First-principles data

Li$_{2}$TlGaTe$_{4}$ in I$\bar{4}$
functional: PET-OMat-S (machine-learned potential)
formation enthalpy: -0.55 eV/atom

InAlGaAs$_{2}$Sb in Cm
functional: MACE-MPA-0 (machine-learned potential)
formation enthalpy: -0.23 eV/atom

ZnCd$_{2}$S$_{2}$Se in P1
functional: PBEsol
formation enthalpy: -0.55 eV/atom

quaternary Heusler MnCoNiAl
functional: MS-PBEl
formation enthalpy: -0.53 eV/atom